First-principles data

0.25 ML O(fcc)/Ir(111)-(2×2), surface Ir atom (bonded to 9 Ir, and to Cl and Ta of the adsorbate; 1.2 Å below the adsorbate-free surface's top heavy atom) beside reacted TaCl5 (split into Cl4Ta (on Ir and O) and Cl (on Ir)), coverage 0.98 per nm² by r2SCAN on r2SCAN+rVV10 geometries (remark: other products may be lower) -> Bader charge on Ir in the ground state 0.03 e, Ir Bader charge (core-hole state, incl. hole charge) -0.12 e